{"compound": "Be2TeO", "space_group": "P-4m2, tetragonal", "method": "PET-OMat-S (machine-learned potential)", "remark": "doubtful: the cell and its end members may not have kept one structure", "energy relative to the composition-weighted average of BeTe and BeO in their F-43m forms [meV/atom]": 658.5}